Computed values

A neutral Mg vacancy (site 2 of 2) in MgZnSe2 in Cm (under +0.8% of biaxial strain in the (10-10) plane ({211} on the underlying cubic axes), 32-atom cell, from the pure elements) was studied in SOGGA, where its E_form equals 4.70 eV.